First-principles data

unsupported (010) nanosheet comprising 6 cationic layers of antipolar Pbca-HfO2, O exchanged for NH on both surfaces at 2 per 50 Å² each, indexed to lattice parameters 10.0, 5.2 and 5.0 Å | LDA on r2SCAN+rVV10 geometries (remark: not checked against measurements) | γ_surf (mean of both faces, relative to the crystal and free NH3 and H2O at 0 K): 2.5 J m⁻² | relative energy ΔE with the bulk m-phase (P21/c) and isolated NH3 and H2O at 0 K as reference states: 682.3 meV per cation | E(parent bulk) − E(monoclinic P21/c bulk): 28.9 meV per cation